{"formula": "a-SiO₂ (4.1 OH/nm²)", "case": "band of the Si-O stretch of OH bonded to Si (the higher in wavenumber of 2 such; one mode per cell) at the reacting site before the step O-H* + O-HfCl3* → (O)2HfCl2* + HCl (earlier: HfCl4 binds at O-H and loses Cl as HCl), in-plane cell area of 1.5 nm²", "xc": "DFT (PBEsol)", "remark": "such values missed their lab check in r2SCAN+rVV10; one small patch, and a learned potential made the glass", "harmonic normal-mode frequency [1/cm]": 1039}